SnS-type SnGeSSe monolayer with an upper Ge–S sublayer and a lower Sn–Se sublayer, uniform polarization reversal at fixed lattice, at the transition state / r²SCAN+rVV10 (remark: not checked against measurements) / Sn–S distance, CN(Sn) = 5: 2.52 Å / minimum Sn–Se distance for 5-fold coordinated Sn: 2.81 Å / distance from 5-coordinate Sn to its farthest Se neighbor: 3.24 Å / Ge–Se distance, CN(Ge) = 5: 2.46 Å / minimum Ge–S distance for 5-fold coordinated Ge: 2.66 Å / distance from 5-coordinate Ge to its farthest S neighbor: 3.44 Å